Simulation summary

formula & space group & system & observed & functional & bulk modulus B$_{0}$ [GPa] \\
\hline
NaReN$_{2}$ & P$\bar{6}$m2 & - & - & r2SCAN meta-GGA & 197 \\
EuMgAu & Pnma & - & - & DFT (PBE) & 47 \\
VRuRhZn & F-43m & - & - & r2SCAN meta-GGA & 244 \\
shcherbinaite (vanadium(V) oxide) & - & - & bulk modulus = 50 GPa & r2SCAN meta-GGA & 65 \\
Ru2Ge & Pnma & - & - & r²SCAN+rVV10 & 263 \\
Re$_{4}$CoOs$_{2}$Ir & Amm2 & - & - & r2SCAN meta-GGA & 393 \\
ErHTe & P$\bar{6}$m2 & - & - & r²SCAN+rVV10 & 80 \\
CaRu$_{2}$As$_{2}$ & I4/mmm & - & - & r2SCAN meta-GGA & 104 \\
LiC2N3 & Cmc21 & - & - & r2SCAN meta-GGA & 317 \\
Heusler Rh$_{2}$MnGe & Fm$\bar{3}$m & - & - & r2SCAN meta-GGA & 209 \\
Ti$_{2}$CoNi & Fm$\bar{3}$m & treated as non-magnetic & - & r2SCAN meta-GGA & 184 \\
RbNaMoO$_{4}$ & P3 & - & - & r2SCAN meta-GGA & 30 \\
Mn$_{2}$VAl & Fm$\bar{3}$m & - & - & r2SCAN meta-GGA & 107 \\
ReAlGe & P4/nmm & - & - & r2SCAN meta-GGA & 204 \\
V$_{4}$IrPtB$_{4}$ & Immm & - & - & r2SCAN meta-GGA & 271 \\
VCr$_{2}$Si$_{6}$ & C222 & - & - & DFT (PBE) & 188 \\
Co$_{4}$Ga$_{4}$Ge & R$\bar{3}$m & - & - & r2SCAN meta-GGA & 176 \\
LaRhIn$_{2}$ & Cmcm & - & - & r2SCAN meta-GGA & 81 \\
NaMgAlO$_{3}$ & C2/m & - & - & r2SCAN meta-GGA & 157 \\
K$_{2}$PdP$_{2}$ & Cmcm & - & - & r2SCAN meta-GGA & 26 \\
TaNi$_{2}$ & Fd$\bar{3}$m & treated as non-magnetic & - & r2SCAN meta-GGA & 247 \\
V4Os3Si & Im-3m & no spin & - & r2SCAN meta-GGA & 274 \\
Gd$_{4}$N$_{2}$Se$_{3}$ & C2/m & - & - & r2SCAN meta-GGA & 69 \\
BaBeO2 & Cmce & - & - & r2SCAN meta-GGA & 107 \\